At the r2SCAN level, an ordered alloy with Sn on 1 of 8 In sites in InP [F-43m] (neutral In7SnP8 cell of symmetry F-43m, in shear on (111) along [11-2], other stresses relaxed) shows an interatomic distance of the most elongated In-P neighbor pair at 0% applied shear strain of 2.569 Å, an interatomic distance of the most elongated In-P neighbor pair at 1.4% applied shear strain of 2.565 Å, an interatomic distance of the most elongated In-P neighbor pair at 3.5% applied shear strain of 2.558 Å, an interatomic distance of the most elongated In-P neighbor pair at 7% applied shear strain of 2.549 Å, an interatomic distance of the most elongated In-P neighbor pair at 10.5% applied shear strain of 2.540 Å and an interatomic distance of the most elongated In-P neighbor pair at 14% applied shear strain of 2.538 Å.